Computed values

r2SCAN-L gives Ta2Nb2W5 (space group Immm) (remark: doubtful: it includes the strain energy of another functional's geometry) an energy of mixing from Nb4W5 and Ta4W5 in the I4/mmm structure of -0.376 meV/atom.